HSE06 gives tetragonal Al4 Ni5 W1 (P4/mmm, No. 123) ((001) biaxial strain, ε = -1.5%) a calculated bandgap energy of 0.00 eV.

HSE06 gives o-hafnium oxide (Pca2₁, No. 29) (+2.25% [010]/[001] shear strain) a calculated bandgap energy of 6.07 eV. In experiments on unstrained HfO2 (monoclinic, P21/c), the band gap is 5.7 eV.